crystal; symmetry; system; theory; remark; result
CH2CC* → CHCC* + H* on W(110); -; -; harmonic transition-state theory on r2SCAN+rVV10//rev-vdW-DF2; the same calculation in rev-vdW-DF2 missed its lab check on barriers; "log10 of the forward rate coefficient in s⁻¹ at 200 °C 6.8; log10 of the forward rate coefficient in s⁻¹ at 300 °C 7.9; log10 of the forward rate coefficient in s⁻¹ at 400 °C 8.7; log10 of the reverse rate coefficient in s⁻¹ per surface site at 300 °C, for unit coverages of the reacting species 2.8"
an isolated pair of neutral Ag and W atoms; -; lowest electronic state found, classical scattering by the repulsive part of the potential, by centre-of-mass energy; scalar-relativistic r2SCAN; not checked against measurements; "transport cross section at 100 eV 5.14 Å²; transport cross section at 300 eV 3.37 Å²; transport cross section at 1000 eV 1.99 Å²; transport cross section at 3000 eV 1.13 Å²"
surface reaction CH3CH* → CH3C* + H* on the Si-terminated MnP-type RhSi(011) surface (axes b < a < c); -; -; rev-vdW-DF2; not checked against measurements; ΔE of reaction with adsorbates at infinite separation 0.83 eV
am-InGaZnO4; -; "In atom (bonded to 4 O; to 5 O without the defect; 3.93 Å from the defect) at interstitial H (charge -1; as a hydroxyl; nearest metals Ga at 2.3 Å, Ga at 2.4 Å, Zn at 2.4 Å, In at 2.6 Å and Zn at 2.7 Å)"; r2SCAN meta-GGA; "such values missed their lab check, which had only other elements; a learned potential made the glass; it may ionize in a larger cell; metals trap two of the electrons, and in HSE06 such forms are almost never as stable as charge +1; includes a lasting rearrangement of the glass; the sign means little, as η is near 1"; "¹¹⁵In nuclear quadrupole coupling constant (C_Q) -44 MHz; electric field gradient asymmetry parameter 0.92"
bond cleavage in SiH4* giving SiH3* + H* on Si-terminated C54-TiSi2(111) after preadsorption of 8.8 Br atoms nm⁻²; -; in-plane cell area 1.36 nm²; harmonic transition-state theory on rev-vdW-DF2; "this method missed its lab check on clean surfaces' barriers; the layer has a lower arrangement that the search missed; the barrier may be too high, as the path starts above the reactants' lowest state; the surface itself rearranges; counts from the reactant's rearranged layer; the top may be too high, as its layer is in a higher form than the reactant's; the search may have missed a lower arrangement of the layer; may include a further rebuilding of the surface; the layer is metastable"; log10 of the unblocked reaction probability per gas-surface encounter at 300 °C (no blocking by the layer) -11.8
oxygen vacancy near the a-HfO2/a-InGa3Zn2O8 interface; -; 1.0 Å into the amorphous HfO2 from interface 1, total charge +2, reaction: H in the O vacancy + H on a nearby anion → the vacancy + H2; r2SCAN meta-GGA; "one path at one site in one model; the H2 is bound to the site; not checked against measurements"; activation energy for the reverse reaction, E_a,r 0.04 eV
CH2NH2 adsorbed on the Mo/N-terminated (001) surface of β-Mo2N; -; -; rev-vdW-DF2; "this method missed its lab check; the program warned about an electronic state"; ΔE_f (vs. CH4(g), NH3(g), H2(g)) -0.05 eV
HfAl2O5 in non-crystalline form; -; reaction Al-O + NH3 → Al-NH2 + H-O of one molecule with one Al-O bond, at one 1.83 Å bond picked for a low transition state and for a low product, with the attacked Al bonded to 4 O, and the leaving O to 2 Al and 1 Hf at angles of 109° and 132° to the bond; r2SCAN on r2SCAN+rVV10 geometries; "the same calculation in r2SCAN+rVV10 missed its lab check on reaction energies; a learned potential made the glass; other bonds change too; the search is unsure in glasses with a metal"; ΔE_rxn (vs. free molecule + empty glass, negative = favourable) 0.21 eV
SbI3 adsorbate on a hydroxylated α-Al2O3(0001) surface with a bridging OH coverage of 15.3 per nm²; -; coverage 0.73 × 10¹⁴ cm⁻², molecular state; RPBE-D3//r2SCAN+rVV10; not checked against measurements; E_ads (negative for stable adsorption) -1.33 eV
hydroxylated monoclinic HfO2(-111), with 2.3 terminal OH and 2.3 bridging OH per nm²; -; "O atom (in C6H17HfN2O; bonded to H and Hf, and to Hf of the surface) of the adsorbed product of the step O-Hf(NEtMe)3* + H2O → O-Hf(NEtMe)2(OH)* + HNEtMe (earlier: Hf(NEtMe)4 binds at O-H and loses NEtMe as HNEtMe), coverage 0.76 per nm²"; PBEsol ΔSCF on r2SCAN+rVV10 geometries; "not checked against measurements; the product may have lower forms"; O 1s CLS relative to O coordinated to 2 H in an isolated H2O molecule -2.61 eV
pristine TiN (100) facet; -; "surface Ti atom (bonded to 5 N, and to F of the adsorbate; 0.2 Å above the adsorbate-free surface's top heavy atom) beside the adsorbed product of the step MoF6 → MoF5* + F*, surface coverage 0.86 nm⁻²"; PBEsol ΔSCF on r2SCAN+rVV10 geometries; "its lab check passed, but had no case like this; the program warned about the relaxation's electronic state; may be in another magnetic state; the product may have lower forms; may include a change of magnetic state"; ΔBE(Ti 2p3/2) vs. the substrate peak 0.44 eV
amorphous In-Ga-Zn oxide (In:Ga:Zn = 4:1:1); -; Ga atom (bonded to 5 O at 1.93 to 1.99 Å), defect-free, quenched sample 1; LAK on r2SCAN geometries; "such values missed their lab check; a learned potential made the glass"; gallium-71 quadrupolar coupling C_Q 16.9 MHz
aluminium nitride (AlN); No. 186; ordered alloy formed by replacing 1 out of every 2 Al atoms with Ga, WZ, AlGaN2 cell, P3m1, net charge 0, full Ga (0001) planes, pure shear on the (10-10)[-12-10] slip system, other σ_ij relaxed; r2SCAN meta-GGA; -; "true shear stress τ at γ = 21% 19.7 GPa; true shear stress τ at γ = 24.5% 20.6 GPa; true shear stress τ at γ = 28% 20.4 GPa; true shear stress τ at γ = 31.5% 18.8 GPa"
isolated slab with 6 metal-atom layers built from bulk ferroelectric Pca21 Hf0.5Zr0.5O2 in the (001) orientation; -; polar axis: c, cation order: alternating Hf/Zr planes, NH3 uptake per face: 1 per 26 Å² cell, face labels: by as-cut polarization; HSE06 on r2SCAN+rVV10 geometries; "not checked against measurements; the film left that phase as it relaxed, and what it became depends on the search; rough, as the bare film leaves this phase"; ΔE per adsorbed NH3 with respect to the clean film (negative when adsorption is favored) -0.991 eV
gas-phase unimolecular decomposition of the IrO2(OH)2 cation to the IrO2(OH) cation and neutral OH; -; -; ωB97M-V//ωB97X-D3(BJ); "not checked against measurements; unsure, as CCSD(T) disagrees"; dissociation energy D_0 2.40 eV
amorphous In-Ga oxide (In:Ga = 1:2); -; "Ga atom (neighbours O at 1.82, 1.87, 1.90 and 1.90 Å; nearest metal Ga at 2.99 Å; 5.39 Å from the defect) at an O vacancy holding one H (charge 0; as H on metal; the missing O was bonded to 1 In and 3 Ga; nearest metals Ga at 2.1 Å, In at 2.1 Å, Ga at 2.3 Å, Ga at 2.4 Å and Ga at 3.3 Å)"; LAK on r2SCAN geometries; "a learned potential made the glass; this form is never the stable one in HSE06"; "integrated s spin density within the atom's PAW sphere 0.004 electrons; p-orbital spin population in the atom's PAW sphere 0.004 electrons; on-site d spin population (PAW sphere) 0.001 electrons"